Calculated properties

Within RPBE on r²SCAN geometries, Cr incorporated on the Mo sublattice (Cr_Mo) in Mo3Al (space group Pm-3n) (element-rich limits at μi = μi(pure element) or where a vacancy formation energy reaches zero, other compounds neglected) (remark: not checked against measurements) is found to have a solution energy (Mo-rich, Cr from bulk Cr) of 0.45 eV and a solution energy (Al-rich, Cr from bulk Cr) of 0.15 eV.
Within r2SCAN, Si incorporated on the Zr sublattice (Si_Zr) in zirconium monocarbide (space group Fm-3m) (element-rich limits at μi = μi(pure element) or where a vacancy formation energy reaches zero, other compounds neglected) (remark: not checked against measurements) is found to have a solution energy (Zr-rich, Si from bulk Si) of 4.77 eV and a solution energy (C-rich, Si from bulk Si) of 3.63 eV.
W on Si's site in Mo3Si (space group Pm-3n) (rich limits set by the pure elements or spontaneous vacancies, ignoring other compounds) was studied in RPBE on r²SCAN geometries (remark: not checked against measurements), where its solution energy (Mo-rich, W from bulk W) equals 0.92 eV and its solution energy (Si-rich, W from bulk W) equals 2.14 eV.
Within DD-PBE0 on r²SCAN geometries, an extra Mo atom in amorphous MgAl2O4 (charge +3, Fermi level at mid-gap, mean over cells' lowest sites) (remark: not checked against measurements; a learned potential made the glass) is found to have a solution energy (against a free Mo atom) of -3.78 eV.
An interstitial Mn atom (Mn_i) in niobium mononitride (space group P-6m2) was studied in RPBE on r²SCAN geometries (remark: not checked against measurements), where its solution energy (against bulk Mn) equals 6.56 eV.
Within r2SCAN, Al incorporated on the Ir sublattice (Al_Ir) in iridium monosilicide (space group Pnma) (remark: not checked against measurements) is found to have a solution energy (against bulk Al and bulk Ir) of 0.43 eV.
F trapped at a vacancy of B in ZrB2 (space group P6/mmm) (F next to 3 Zr and 4 B, including the vacancy's formation, F taken from HF with release of H2, removed B referred to the pure element) was studied in r²SCAN+rVV10 on rescaled r²SCAN geometries (remark: not checked against measurements), where its solution energy (without zero-point energy) equals 5.30 eV and its solution energy (with zero-point energy from r2SCAN) equals 5.27 eV.
W incorporated on the Si sublattice (W_Si) in titanium disilicide (space group Cmcm) (most favorable crystallographically distinct site, rich conditions limited only by the pure elements or spontaneous vacancies, no other intermetallics or compounds included) was studied in r2SCAN (remark: not checked against measurements), where its solution energy (Ti-rich, W from bulk W) equals 1.07 eV and its solution energy (Si-rich, W from bulk W) equals 1.77 eV.